Calculated properties

compound  space group  system  functional  net spin moment of the cell [μB]  largest spin moment on one atom [μB]
Y2Mo2O7  Fd-3m  Cr substituting for Mo, 1 in 8  HSE06  16  2.691